With rev-vdW-DF2, we obtain for *CCCHO + *O → *CCCO + *OH on Rh(211) (remark: this method missed its lab check) a transition-state energy relative to the separately adsorbed reactants of 1.19 eV.

Calculations on the elementary step cyclo[C(CHC)CHCCHCHCH]* + O* -> cyclo[C(CHC)CCCHCHCH]* + OH* on the Ru(10-11) surface with optB88-vdW//rev-vdW-DF2 (remark: the same calculation in rev-vdW-DF2 missed its lab check; the barrier may be too low, as DFT didn't follow the whole path) yield a transition-state energy relative to the separately adsorbed reactants of 1.68 eV.

Calculations on *MoHO2Br + *H → *MoO2Br + *H2 on Mo(110) with rev-vdW-DF2 (remark: this method missed its lab check) yield a transition-state energy relative to the separately adsorbed reactants of 1.17 eV.

With rev-vdW-DF2, we obtain for *NH3 + *F → *NH2 + *HF on Ir(211) (remark: this method missed its lab check; a lower minimum lies just before the saddle) a transition-state energy relative to the separately adsorbed reactants of 0.80 eV.